{"compound": "wurtzite gallium mononitride", "system": "Ge–N defect pair (Ge_Ga–Nᵢ), charge +1, spin 1/2, about C1 symmetry, nucleus: Ga with 4 N at 1.90 to 1.93 Å, 1.9 Å from the atom with the most spin", "method": "DD-PBE0 on HSE06 geometries", "remark": "the isotropic part lacks core polarization", "isotropic hf interaction constant a of ⁶⁹Ga [MHz]": 13.4, "dipolar hyperfine coupling T(⁶⁹Ga) (A∥ = A_iso + 2T) [MHz]": 9.59}